Relaxed structures from a DFT study of Sc on Al's site next to Si on Al's site in AlN (P63mc)

They can include metastable forms and reference structures, such as a clean host or a free molecule. Learned potentials proposed many of the starting structures, and made any amorphous part.

A periodic cell (Al148N150ScSi, charge +1), relaxed in r2SCAN:
300
Lattice="15.5355 0 0 -7.7677 13.4541 0 0 0 14.9367" pbc="T T T"
Al 0.004 1.797 0
Al 3.1 1.802 0.001
Al 6.193 1.788 0.008
Al 9.321 1.822 0.009
Al 12.451 1.837 0.001
Al -1.547 4.495 0.002
Al 1.555 4.487 0
Al 4.659 4.483 -0.001
Al 7.76 4.492 0.006
Al -0.007 7.16 0.003
Al 6.22 7.163 0.004
Al 9.32 7.174 0
Al 1.507 9.827 0.007
Al 4.695 9.834 0.003
Al -4.663 9.866 0.003
Al -1.553 9.853 0.006
Si -0.05 12.541 0.003
Al -6.197 12.56 0.002
Al -3.128 12.578 0.013
Al 6.266 12.551 0
N -0.011 12.554 1.789
N 0 1.795 1.9
N 3.107 1.796 1.9
N 6.213 1.789 1.897
N 9.317 1.791 1.898
N 12.429 1.798 1.901
N -1.553 4.487 1.902
N 1.554 4.487 1.899
N 4.661 4.484 1.898
N 7.765 4.483 1.903
N 10.872 4.482 1.898
N -3.108 7.177 1.898
N -0.002 7.175 1.902
N 3.106 7.18 1.898
N 6.214 7.172 1.903
N 9.32 7.174 1.9
N -4.661 9.868 1.901
N -1.554 9.869 1.897
N 1.546 9.868 1.898
N 4.663 9.864 1.902
N 7.768 9.866 1.9
N -6.209 12.559 1.901
N -3.109 12.561 1.902
N 6.219 12.557 1.901
N 3.105 12.558 1.99
Al 1.552 0.899 2.492
Al 4.652 0.902 2.498
Al 7.765 0.911 2.485
Al 10.881 0.911 2.516
Al 13.984 0.898 2.494
Al 0.001 3.589 2.491
Al 3.105 3.59 2.492
Al 6.211 3.592 2.493
Al 9.319 3.594 2.495
Al 12.43 3.593 2.494
Al -1.556 6.278 2.494
Al 1.554 6.278 2.491
Al 4.66 6.279 2.49
Al 7.768 6.279 2.494
Al 10.873 6.278 2.489
Al -3.113 8.966 2.492
Al -0.005 8.961 2.499
Al 3.11 8.969 2.493
Al 6.218 8.965 2.495
Al 9.32 8.968 2.491
Al 1.555 11.647 2.505
Al -4.666 11.658 2.496
Al -1.575 11.651 2.488
Al 4.677 11.653 2.514
Al 7.773 11.659 2.494
N 1.554 0.897 4.39
N 4.659 0.897 4.39
N 7.767 0.883 4.376
N 10.874 0.907 4.406
N 13.98 0.897 4.394
N 0 3.589 4.39
N 3.107 3.588 4.39
N 6.213 3.584 4.389
N 9.318 3.585 4.392
N 12.428 3.589 4.393
N -1.555 6.28 4.391
N 1.553 6.28 4.39
N 4.659 6.278 4.389
N 7.767 6.277 4.392
N 10.874 6.278 4.388
N -3.106 8.971 4.389
N -0.002 8.969 4.392
N 3.104 8.974 4.392
N 6.214 8.968 4.393
N 9.322 8.969 4.39
N -4.658 11.66 4.392
N -1.547 11.666 4.376
N 1.533 11.661 4.39
N 4.666 11.656 4.407
N 7.769 11.66 4.392
Al 0 1.795 4.98
Al 3.104 1.796 4.983
Al 6.212 1.793 4.979
Al 9.319 1.795 4.987
Al 12.431 1.798 4.991
Al -1.553 4.486 4.981
Al 1.553 4.485 4.98
Al 4.659 4.485 4.981
Al 7.766 4.485 4.982
Al 10.874 4.485 4.982
Al -3.109 7.175 4.981
Al -0.001 7.173 4.983
Al 3.106 7.175 4.98
Al 6.213 7.174 4.981
Al 9.321 7.175 4.98
Al -4.662 9.865 4.982
Al -1.555 9.865 4.98
Al 1.549 9.864 4.988
Al 4.662 9.863 4.99
Al 7.768 9.866 4.981
Al -6.214 12.558 4.982
Al -3.109 12.559 4.98
Al -0.005 12.557 5.002
Al 3.106 12.558 4.973
Al 6.218 12.558 4.99
N 0.001 1.795 6.879
N 3.108 1.794 6.881
N 6.214 1.793 6.877
N 9.318 1.792 6.886
N 12.426 1.794 6.889
N -1.554 4.485 6.879
N 1.553 4.486 6.879
N 4.66 4.484 6.88
N 7.766 4.483 6.881
N 10.873 4.485 6.88
N -3.109 7.176 6.88
N -0.001 7.177 6.881
N 3.106 7.176 6.879
N 6.213 7.174 6.879
N 9.321 7.175 6.879
N -4.661 9.866 6.881
N -1.555 9.868 6.877
N 1.551 9.869 6.886
N 4.659 9.866 6.889
N 7.768 9.866 6.879
N -6.213 12.558 6.88
N -3.106 12.557 6.878
N -0.002 12.557 6.894
N 3.103 12.556 6.879
N 6.213 12.557 6.888
Al 1.553 0.898 7.469
Al 4.659 0.897 7.469
Al 7.764 0.901 7.473
Al 10.873 0.893 7.476
Al 13.985 0.899 7.469
Al 0 3.589 7.468
Al 3.106 3.589 7.469
Al 6.212 3.588 7.469
Al 9.32 3.59 7.47
Al 12.428 3.591 7.469
Al -1.555 6.279 7.468
Al 1.553 6.278 7.469
Al 4.66 6.278 7.469
Al 7.767 6.279 7.468
Al 10.873 6.279 7.47
Al -3.109 8.969 7.47
Al -0.004 8.969 7.47
Al 3.106 8.966 7.47
Al 6.216 8.967 7.468
Al 9.32 8.968 7.469
Al -4.662 11.66 7.468
Al -1.56 11.657 7.472
Al 1.557 11.66 7.478
Al 4.658 11.662 7.475
Al 7.77 11.658 7.469
N 1.554 0.898 9.369
N 4.66 0.897 9.372
N 7.762 0.9 9.369
N 10.872 0.891 9.388
N 13.985 0.899 9.366
N 0 3.589 9.368
N 3.106 3.589 9.37
N 6.212 3.586 9.371
N 9.32 3.588 9.37
N 12.427 3.591 9.367
N -1.556 6.279 9.368
N 1.553 6.279 9.369
N 4.659 6.278 9.369
N 7.767 6.278 9.367
N 10.874 6.278 9.37
N -3.107 8.97 9.372
N -0.005 8.97 9.372
N 3.104 8.967 9.369
N 6.217 8.967 9.366
N 9.321 8.968 9.369
N -4.66 11.66 9.369
N -1.56 11.657 9.369
N 1.556 11.661 9.386
N 4.655 11.663 9.385
N 7.771 11.658 9.367
Al 12.436 1.799 9.949
Al 4.662 9.858 9.949
Al -0.009 12.56 9.934
Al 6.223 12.561 9.949
Al 0.002 1.796 9.957
Al 3.104 1.796 9.956
Al 6.21 1.796 9.96
Al 9.314 1.798 9.953
Al -1.553 4.486 9.955
Al 1.552 4.485 9.957
Al 4.659 4.485 9.958
Al 7.766 4.487 9.955
Al 10.874 4.486 9.958
Al -3.109 7.174 9.957
Al -0.002 7.172 9.955
Al 3.106 7.173 9.958
Al 6.214 7.173 9.955
Al 9.32 7.175 9.957
Al -4.663 9.866 9.956
Al -1.558 9.865 9.959
Al 1.552 9.858 9.953
Al 7.768 9.865 9.956
Al -6.214 12.558 9.955
Al -3.112 12.558 9.957
Al 3.107 12.555 9.986
N 12.439 1.803 11.845
N 4.664 9.85 11.844
N -0.02 12.561 11.83
N 6.23 12.563 11.844
N 0.003 1.797 11.858
N 3.107 1.796 11.857
N 6.215 1.79 11.871
N 9.302 1.796 11.858
N -1.551 4.488 11.854
N 1.554 4.486 11.858
N 4.661 4.483 11.86
N 7.763 4.485 11.855
N 10.872 4.482 11.861
N -3.108 7.177 11.86
N -0.002 7.173 11.855
N 3.106 7.176 11.862
N 6.215 7.17 11.854
N 9.32 7.174 11.857
N -4.662 9.867 11.858
N -1.556 9.875 11.871
N 1.546 9.859 11.858
N 7.768 9.866 11.858
N -6.208 12.559 11.856
N -3.107 12.558 11.865
N 3.098 12.55 11.936
Al 1.553 0.898 12.445
Al 4.652 0.9 12.445
Al 7.762 0.883 12.422
Al 10.879 0.941 12.424
Al 13.987 0.899 12.442
Al 0.001 3.59 12.446
Al 3.105 3.59 12.445
Al 6.214 3.59 12.445
Al 9.314 3.595 12.444
Al 12.433 3.596 12.445
Al -1.555 6.277 12.445
Al 1.552 6.278 12.445
Al 4.661 6.278 12.445
Al 7.767 6.278 12.445
Al 10.872 6.279 12.446
Al -3.113 8.969 12.445
Al -0.008 8.957 12.444
Al 3.109 8.97 12.441
Al 6.22 8.96 12.444
Al 9.321 8.967 12.446
Al 1.499 11.645 12.407
Al 4.706 11.635 12.422
Al -4.663 11.658 12.444
Al -1.557 11.668 12.425
Al 7.778 11.659 12.444
N 1.557 0.898 14.347
N 4.655 0.899 14.347
N 13.983 0.896 14.347
N 10.879 1.047 14.303
N 0.002 3.591 14.348
N 3.108 3.59 14.346
N 6.22 3.57 14.349
N 9.297 3.594 14.347
N 12.44 3.616 14.345
N -1.557 6.282 14.345
N 1.553 6.282 14.347
N 4.66 6.278 14.348
N 7.769 6.273 14.346
N 10.873 6.281 14.346
N -0.023 8.947 14.344
N 6.233 8.942 14.345
N -3.104 8.983 14.347
N 3.095 8.997 14.349
N 9.328 8.966 14.346
N 1.31 11.631 14.328
N 4.8 11.583 14.3
N -4.641 11.659 14.346
N 7.807 11.656 14.344
N 7.762 0.78 14.378
N -1.509 11.716 14.379
Al 10.872 4.488 14.933
Al -3.108 7.177 14.935
Al 3.105 7.179 14.935
Al 7.776 9.861 14.935
Sc 3.111 12.554 14.861

A periodic cell (Al148N150ScSi, net moment 1 μB), relaxed in r2SCAN:
300
Lattice="15.5355 0 0 -7.7677 13.4541 0 0 0 14.9367" pbc="T T T"
Al 0.021 1.791 0.009
Al 3.115 1.802 0.002
Al 6.213 1.799 0.001
Al 12.419 1.808 0.005
Al -1.545 4.494 0.006
Al 1.552 4.477 0.001
Al 4.661 4.483 0.002
Al 7.759 4.499 0.002
Al -3.105 7.176 0.001
Al 0.004 7.175 0.004
Al 6.201 7.183 0.004
Al 9.315 7.181 0
Al -4.663 9.866 0.002
Al 1.604 9.879 0.012
Al 4.589 9.912 0.027
Al 7.736 9.859 0.005
Al -6.19 12.579 0.015
Al -3.128 12.559 0.004
N 6.222 12.555 1.78
N 0.002 1.79 1.9
N 3.107 1.795 1.902
N 6.213 1.795 1.903
N 9.317 1.803 1.903
N 12.433 1.796 1.901
N -1.55 4.484 1.904
N 1.553 4.479 1.901
N 4.659 4.483 1.903
N 7.765 4.488 1.903
N 10.876 4.484 1.9
N -3.108 7.175 1.902
N -0.002 7.168 1.906
N 3.106 7.173 1.899
N 6.215 7.17 1.905
N 9.32 7.178 1.9
N -4.662 9.868 1.901
N -1.558 9.866 1.903
N 1.543 9.856 1.928
N 4.677 9.852 1.938
N 7.768 9.87 1.9
N -6.213 12.562 1.905
N -3.115 12.559 1.904
N -0.007 12.556 1.901
N 3.099 12.574 2.051
Al 1.56 0.901 2.498
Al 4.662 0.898 2.493
Al 7.769 0.896 2.491
Al 10.867 0.917 2.519
Al 13.98 0.906 2.478
Al 0.001 3.591 2.493
Al 3.108 3.589 2.492
Al 6.214 3.589 2.491
Al 9.318 3.593 2.491
Al 12.43 3.593 2.492
Al -1.554 6.279 2.493
Al 1.554 6.278 2.489
Al 4.659 6.279 2.491
Al 7.767 6.278 2.492
Al 10.874 6.279 2.489
Al -3.107 8.969 2.489
Al -0.006 8.963 2.493
Al 3.104 8.969 2.497
Al 6.22 8.957 2.499
Al 9.324 8.968 2.49
Al 1.54 11.647 2.522
Al 4.644 11.639 2.501
Al -4.658 11.658 2.497
Al -1.557 11.658 2.492
Al 7.781 11.652 2.482
N 1.554 0.898 4.391
N 4.659 0.897 4.392
N 7.768 0.897 4.394
N 10.874 0.919 4.415
N 13.982 0.884 4.374
N -0.001 3.584 4.39
N 3.106 3.587 4.391
N 6.214 3.588 4.391
N 9.32 3.592 4.393
N 12.431 3.588 4.391
N -1.556 6.276 4.392
N 1.553 6.275 4.391
N 4.661 6.277 4.392
N 7.77 6.279 4.392
N 10.874 6.279 4.39
N -3.111 8.968 4.39
N -0.007 8.964 4.397
N 3.108 8.968 4.401
N 6.223 8.963 4.399
N 9.321 8.971 4.389
N -4.664 11.659 4.393
N -1.559 11.66 4.393
N 1.539 11.653 4.419
N 4.685 11.66 4.395
N 7.76 11.666 4.374
Al 0 1.792 4.976
Al 3.109 1.795 4.983
Al 6.214 1.795 4.979
Al 9.317 1.801 4.99
Al 12.43 1.797 4.985
Al -1.554 4.486 4.981
Al 1.553 4.484 4.98
Al 4.661 4.485 4.979
Al 7.767 4.486 4.981
Al 10.874 4.486 4.981
Al -3.108 7.175 4.98
Al -0.002 7.172 4.98
Al 3.107 7.173 4.98
Al 6.216 7.172 4.983
Al 9.321 7.176 4.981
Al -4.661 9.864 4.982
Al -1.557 9.864 4.98
Al 1.548 9.86 4.986
Al 4.667 9.861 4.979
Al 7.769 9.865 4.978
Al -6.215 12.558 4.977
Al -3.109 12.558 4.981
Al -0.007 12.557 4.99
Al 3.107 12.561 4.957
Al 6.217 12.556 4.998
N 0 1.793 6.874
N 3.106 1.794 6.881
N 6.211 1.796 6.877
N 9.321 1.797 6.889
N 12.433 1.795 6.883
N -1.553 4.484 6.881
N 1.553 4.482 6.879
N 4.66 4.483 6.879
N 7.767 4.486 6.881
N 10.875 4.486 6.881
N -3.108 7.175 6.881
N -0.002 7.172 6.878
N 3.107 7.171 6.879
N 6.215 7.175 6.881
N 9.321 7.177 6.882
N -4.662 9.866 6.882
N -1.558 9.865 6.878
N 1.552 9.863 6.886
N 4.663 9.867 6.88
N 7.771 9.869 6.876
N -6.215 12.557 6.876
N -3.111 12.558 6.879
N -0.004 12.559 6.888
N 3.109 12.558 6.87
N 6.218 12.559 6.891
Al 1.553 0.897 7.468
Al 4.661 0.897 7.468
Al 7.764 0.9 7.468
Al 10.875 0.893 7.468
Al 13.985 0.903 7.469
Al 0 3.588 7.468
Al 3.107 3.588 7.469
Al 6.214 3.588 7.469
Al 9.321 3.591 7.472
Al 12.428 3.59 7.471
Al -1.554 6.279 7.47
Al 1.551 6.277 7.466
Al 4.662 6.277 7.467
Al 7.768 6.279 7.472
Al 10.874 6.279 7.472
Al -3.108 8.969 7.472
Al -0.004 8.966 7.465
Al 3.107 8.966 7.462
Al 6.216 8.969 7.466
Al 9.321 8.969 7.473
Al -4.661 11.66 7.469
Al -1.558 11.657 7.467
Al 1.556 11.662 7.465
Al 4.654 11.66 7.468
Al 7.774 11.657 7.47
N 1.553 0.897 9.37
N 4.66 0.897 9.368
N 7.764 0.903 9.361
N 10.877 0.893 9.378
N 13.987 0.905 9.362
N 0 3.586 9.369
N 3.107 3.588 9.368
N 6.214 3.589 9.368
N 9.322 3.592 9.37
N 12.428 3.589 9.371
N -1.555 6.278 9.369
N 1.55 6.276 9.364
N 4.664 6.277 9.364
N 7.768 6.281 9.371
N 10.874 6.279 9.372
N -3.109 8.969 9.372
N -0.006 8.966 9.361
N 3.109 8.964 9.358
N 6.218 8.971 9.366
N 9.319 8.971 9.375
N -4.662 11.66 9.369
N -1.561 11.656 9.363
N 1.556 11.664 9.372
N 4.658 11.663 9.373
N 7.776 11.656 9.364
Al 3.107 7.169 9.948
Al 1.551 9.858 9.941
Al 4.659 9.86 9.948
Al -0.01 12.562 9.94
Al 6.224 12.562 9.924
Al 0.002 1.796 9.959
Al 3.109 1.795 9.956
Al 6.213 1.796 9.958
Al 9.316 1.797 9.953
Al 12.432 1.796 9.955
Al -1.553 4.487 9.959
Al 1.554 4.486 9.958
Al 4.662 4.485 9.957
Al 7.766 4.487 9.96
Al 10.874 4.486 9.962
Al -3.107 7.175 9.961
Al -0.001 7.176 9.959
Al 6.213 7.177 9.96
Al 9.32 7.175 9.962
Al -4.66 9.866 9.961
Al -1.552 9.864 9.961
Al 7.765 9.866 9.965
Al -6.211 12.557 9.958
Al -3.108 12.557 9.956
Al 3.106 12.556 9.98
N 9.313 1.8 11.846
N 3.107 7.16 11.839
N 1.551 9.849 11.827
N 4.659 9.863 11.844
N -0.026 12.569 11.826
N 6.244 12.571 11.808
N 0.001 1.793 11.867
N 3.108 1.795 11.857
N 6.21 1.798 11.857
N 12.447 1.794 11.856
N -1.551 4.486 11.858
N 1.552 4.48 11.857
N 4.661 4.483 11.856
N 7.765 4.49 11.858
N 10.877 4.484 11.863
N -3.107 7.175 11.861
N 0 7.173 11.858
N 6.211 7.181 11.86
N 9.319 7.179 11.863
N -4.663 9.867 11.862
N -1.551 9.865 11.862
N 7.76 9.876 11.876
N 3.114 12.548 11.913
N -6.213 12.559 11.863
N -3.115 12.559 11.855
Al 1.561 0.901 12.446
Al 4.662 0.898 12.447
Al 7.765 0.897 12.443
Al 10.872 0.927 12.449
Al 13.989 0.885 12.422
Al 0 3.59 12.446
Al 3.109 3.59 12.446
Al 6.214 3.59 12.449
Al -1.551 6.281 12.45
Al 1.553 6.277 12.446
Al 4.658 6.277 12.447
Al 3.102 8.954 12.427
Al 1.502 11.638 12.41
Al -4.659 11.659 12.447
Al -1.562 11.661 12.447
Al 4.721 11.656 12.396
Al 7.768 11.672 12.429
Al 9.317 3.592 12.45
Al 12.434 3.59 12.45
Al 7.763 6.283 12.451
Al 10.874 6.28 12.451
Al -3.105 8.969 12.451
Al 0.007 8.967 12.463
Al 6.199 8.97 12.47
Al 9.318 8.972 12.451
N 1.562 0.902 14.349
N 4.657 0.899 14.349
N 7.76 0.904 14.346
N 10.877 1.035 14.31
N -0.006 3.57 14.349
N 3.106 3.587 14.347
N 6.212 3.59 14.349
N 9.307 3.616 14.348
N -1.552 6.278 14.35
N 1.547 6.259 14.347
N 4.663 6.265 14.346
N 7.76 6.291 14.35
N 3.108 8.909 14.303
N 1.349 11.594 14.257
N -4.68 11.66 14.347
N -1.608 11.659 14.345
N 4.97 11.667 14.27
N 14.004 0.801 14.375
N 12.453 3.596 14.351
N 10.873 6.284 14.35
N -3.111 8.969 14.351
N 0.008 8.955 14.361
N 6.187 8.974 14.366
N 9.305 8.988 14.352
N 7.744 11.724 14.379
Al 9.314 1.822 14.934
Al 10.876 4.485 14.934
Al 3.106 7.155 14.929
Al -1.543 9.863 14.934
Sc 3.093 12.441 14.902
Al -0.062 12.556 14.93
Si 6.276 12.556 14.921

A periodic cell (Al148N150ScSi, charge -1), relaxed in r2SCAN:
300
Lattice="15.5355 0 0 -7.7677 13.4541 0 0 0 14.9367" pbc="T T T"
Al 3.112 1.797 0.001
Al 6.215 1.796 0.001
Al 4.661 4.485 0.006
Al 7.769 4.485 0.003
Al 0.002 7.18 -0.001
Al 3.107 7.175 0.005
Al 6.214 7.174 0.004
Al 9.322 7.174 0.001
Al -4.661 9.866 0
Al -1.554 9.868 0
Al 1.553 9.867 0.001
Al 4.66 9.862 0.003
Al 7.768 9.862 0.004
Al -6.211 12.553 0
Al -3.107 12.558 0
Al 0 12.558 -0.001
N -0.004 1.792 1.9
N 3.113 1.799 1.894
N 6.213 1.796 1.899
N 9.314 1.801 1.89
N 12.427 1.791 1.896
N -1.555 4.496 1.882
N 1.556 4.488 1.893
N 4.659 4.484 1.906
N 7.768 4.484 1.903
N 10.865 4.491 1.882
N -3.115 7.18 1.891
N 0.004 7.181 1.894
N 3.106 7.174 1.904
N 6.213 7.173 1.904
N 9.32 7.174 1.9
N -4.662 9.866 1.899
N -1.555 9.868 1.899
N 1.553 9.866 1.9
N 4.66 9.86 1.9
N 7.766 9.86 1.901
N -6.211 12.55 1.891
N -3.107 12.558 1.899
N -0.001 12.558 1.898
N 3.102 12.55 1.889
N 6.213 12.559 1.903
Al 1.562 0.892 2.469
Al 4.661 0.898 2.49
Al 7.766 0.9 2.489
Al 10.863 0.892 2.467
Al 13.979 0.897 2.505
Al -0.004 3.597 2.474
Al 3.101 3.59 2.499
Al 6.214 3.589 2.496
Al 9.326 3.592 2.5
Al 12.421 3.599 2.46
Al -1.556 6.29 2.474
Al 1.551 6.276 2.496
Al 4.659 6.278 2.497
Al 7.768 6.277 2.496
Al 10.874 6.274 2.498
Al -3.11 8.97 2.49
Al -0.001 8.971 2.491
Al 3.105 8.967 2.494
Al 6.213 8.967 2.495
Al 9.321 8.966 2.493
Al -4.661 11.659 2.491
Al -1.554 11.662 2.49
Al 1.551 11.66 2.491
Al 4.656 11.657 2.484
Al 7.77 11.657 2.485
N 1.579 0.882 4.349
N 12.423 3.607 4.334
N 4.665 0.896 4.386
N 7.761 0.896 4.384
N 10.846 0.882 4.35
N 13.973 0.902 4.426
N -0.016 3.606 4.36
N 3.093 3.589 4.4
N 6.212 3.59 4.395
N 9.331 3.589 4.397
N -1.557 6.305 4.361
N 1.546 6.275 4.394
N 4.656 6.277 4.395
N 7.768 6.277 4.393
N 10.878 6.274 4.393
N -3.109 8.976 4.386
N -0.002 8.974 4.389
N 3.101 8.963 4.391
N 6.212 8.966 4.394
N 9.323 8.964 4.39
N -4.658 11.658 4.389
N -1.554 11.662 4.389
N 1.548 11.658 4.39
N 4.647 11.65 4.374
N 7.776 11.652 4.376
Al 0.044 1.808 4.934
Al 12.373 1.825 4.916
Al -1.578 4.509 4.932
Al 3.11 1.791 4.982
Al 6.213 1.794 4.982
Al 9.314 1.795 4.982
Al 1.526 4.479 5.012
Al 4.652 4.482 4.988
Al 7.775 4.482 4.99
Al 10.9 4.476 5.04
Al -3.112 7.181 4.981
Al -0.006 7.178 4.979
Al 3.098 7.169 4.987
Al 6.213 7.171 4.986
Al 9.328 7.167 4.988
Al -4.662 9.866 4.981
Al -1.556 9.868 4.979
Al 1.551 9.866 4.981
Al 4.655 9.861 4.985
Al 7.77 9.861 4.984
Al 6.21 12.528 4.982
Al -6.214 12.557 4.975
Al -3.108 12.558 4.981
Al -0.002 12.56 4.98
Al 3.105 12.559 4.972
N 0.218 1.833 6.769
N 12.188 1.919 6.76
N -1.625 4.583 6.811
N 6.208 12.406 6.839
N 3.156 1.791 6.879
N 6.212 1.795 6.88
N 9.266 1.794 6.878
N 1.502 4.479 6.907
N 4.648 4.482 6.886
N 7.771 4.481 6.886
N 10.916 4.481 6.915
N -3.122 7.211 6.879
N -0.009 7.187 6.881
N 3.092 7.163 6.885
N 6.21 7.166 6.884
N 9.327 7.168 6.885
N 4.64 9.834 6.882
N 7.781 9.834 6.881
N -4.662 9.87 6.881
N -1.555 9.872 6.88
N 1.55 9.868 6.882
N -6.206 12.542 6.879
N -3.104 12.555 6.882
N -0.004 12.557 6.881
N 3.105 12.562 6.877
Sc 14.002 1.024 7.442
Al 1.616 0.889 7.461
Al 4.677 0.896 7.475
Al 7.749 0.899 7.474
Al 10.811 0.914 7.455
Al -0.133 3.516 7.514
Al 3.074 3.587 7.467
Al 6.213 3.589 7.467
Al 9.366 3.596 7.46
Al 10.892 6.25 7.466
Al -1.582 6.32 7.462
Al 1.531 6.262 7.475
Al 4.652 6.273 7.47
Al 7.774 6.273 7.467
Al -3.113 8.983 7.472
Al -0.003 8.974 7.469
Al 3.094 8.953 7.472
Al 6.212 8.962 7.466
Al 9.33 8.954 7.47
Al 4.658 11.633 7.466
Al 7.767 11.63 7.464
Al -4.659 11.657 7.471
Al -1.553 11.661 7.47
Al 1.554 11.663 7.467
Si 12.847 3.345 7.601
N 1.56 0.898 9.372
N 4.666 0.896 9.377
N 7.767 0.896 9.376
N 10.884 0.906 9.363
N 0.025 3.605 9.434
N 3.112 3.588 9.375
N 6.213 3.587 9.37
N 9.315 3.586 9.371
N 12.42 3.611 9.362
N -1.556 6.282 9.369
N 1.554 6.288 9.379
N 4.659 6.279 9.372
N 7.767 6.279 9.371
N 10.874 6.296 9.374
N -3.105 8.977 9.374
N -0.001 8.974 9.371
N 3.103 8.967 9.373
N 6.213 8.966 9.371
N 9.325 8.969 9.373
N 7.774 11.648 9.374
N -4.658 11.661 9.373
N -1.552 11.662 9.371
N 1.556 11.664 9.37
N 4.658 11.65 9.375
N 13.997 0.868 9.546
Al 10.86 4.501 9.928
Al 0.011 1.805 10
Al 3.11 1.796 9.961
Al 6.216 1.796 9.962
Al 9.324 1.798 9.955
Al 12.444 1.795 9.989
Al -1.535 4.49 9.981
Al 1.568 4.495 9.969
Al 4.662 4.483 9.956
Al 7.767 4.483 9.951
Al -3.109 7.18 9.957
Al 0 7.178 9.958
Al 3.106 7.177 9.96
Al 6.214 7.173 9.957
Al 9.321 7.178 9.955
Al -4.662 9.868 9.96
Al -1.553 9.87 9.96
Al 1.554 9.869 9.958
Al 4.658 9.861 9.959
Al 7.77 9.86 9.959
Al 6.219 12.528 9.99
Al -6.218 12.558 9.959
Al -3.106 12.558 9.96
Al 0.002 12.559 9.959
Al 3.115 12.563 9.954
N 10.874 4.489 11.845
N 0.02 1.8 11.897
N 3.112 1.795 11.864
N 6.216 1.796 11.861
N 9.32 1.793 11.857
N 12.416 1.807 11.883
N -1.557 4.49 11.874
N 1.566 4.495 11.875
N 4.664 4.486 11.859
N 7.766 4.486 11.855
N -3.107 7.181 11.859
N 0 7.179 11.86
N 3.11 7.178 11.862
N 6.214 7.174 11.859
N 9.319 7.176 11.858
N -4.661 9.867 11.86
N -1.553 9.869 11.86
N 1.554 9.868 11.859
N 4.659 9.861 11.862
N 7.769 9.86 11.862
N 6.215 12.53 11.892
N -6.214 12.557 11.864
N -3.106 12.557 11.861
N 0 12.558 11.859
N 3.109 12.56 11.86
Al 4.664 0.898 12.448
Al 7.768 0.898 12.446
Al 13.985 0.892 12.426
Al 6.216 3.59 12.448
Al 9.322 3.591 12.436
Al -1.555 6.287 12.449
Al 4.661 6.278 12.449
Al 7.768 6.278 12.446
Al 10.873 6.28 12.438
Al -3.107 8.972 12.447
Al 0 8.972 12.447
Al 3.106 8.968 12.449
Al 6.214 8.967 12.448
Al 9.322 8.967 12.448
Al -4.66 11.66 12.447
Al -1.553 11.662 12.449
Al 1.555 11.662 12.445
Al 1.562 0.896 12.461
Al 10.871 0.899 12.453
Al 0.009 3.595 12.453
Al 3.113 3.59 12.451
Al 12.42 3.597 12.456
Al 1.557 6.284 12.451
Al 4.658 11.652 12.457
Al 7.771 11.651 12.459
N 4.663 0.897 14.347
N 7.766 0.897 14.345
N 13.981 0.895 14.339
N 3.111 3.589 14.349
N 6.214 3.59 14.349
N 9.318 3.59 14.337
N -1.554 6.287 14.346
N 1.554 6.284 14.349
N 7.767 6.278 14.348
N 10.873 6.282 14.338
N -3.107 8.973 14.346
N 0 8.973 14.346
N 3.105 8.969 14.349
N 6.214 8.967 14.349
N 9.322 8.968 14.348
N -4.658 11.659 14.345
N -1.553 11.661 14.348
N 1.551 11.659 14.344
N 1.559 0.895 14.359
N 10.87 0.896 14.351
N 0.002 3.593 14.353
N 12.425 3.592 14.352
N 4.66 6.278 14.351
N 4.657 11.655 14.355
N 7.77 11.655 14.357
Al -0.004 1.793 14.931
Al 9.318 1.799 14.932
Al 12.431 1.792 14.93
Al -1.554 4.491 14.928
Al 1.557 4.488 14.935
Al 10.868 4.489 14.929
Al -3.112 7.178 14.932
Al 3.104 12.554 14.934
Al 6.214 12.559 14.935
